Q: What does r2SCAN+rVV10 give for an Pd(100) substrate with a pseudomorphic Zn coating (1 ML) (remark: the slab's magnetism may be an artefact)?
A: The work function is 3.91 eV, the shortest distance from the first layer to substrate Pd is 2.53 Å, the Bader charge per atom of the first layer is 0.29 e and the magnitude of the top layer's Hirshfeld spin moment per atom is 0.00 μB.

Task: estimate the r2SCAN meta-GGA result for a carbon atom occupying an oxygen lattice site complexed with a carbon atom occupying an oxygen lattice site (C_O–C_O) in hafnium zirconium oxide (HfZrO4) (space group Pc) (polar orthorhombic phase, Hf and Zr in alternate (001) planes, charge +2, at a 3-fold site of O, C1 symmetry, atom: the other of the defect's two C, with 1 C, 2 Hf and 1 Zr as neighbours).
Answer: on-site force constant (stiffest axis, with all other atoms held) 81.2 eV/Å², on-site force constant (middle axis, with all other atoms held) 12.3 eV/Å² and on-site force constant (softest axis, with all other atoms held) 4.20 eV/Å²